DFT results

Task: estimate the optB86b-vdW on r2SCAN geometries result for Zr impurity in Pd2Si in P-62m, hexagonal (rich limits set by the pure elements or spontaneous vacancies, ignoring other compounds) (remark: the same calculation in r2SCAN missed its lab check; this route is in doubt).
Answer: Q (V_Pd mechanism, equilibrium, Pd-rich, from the most stable site) 4.18 eV and equilibrium activation energy Q for diffusion via Pd vacancies in the Si-rich limit, measured from its lowest-energy site 1.96 eV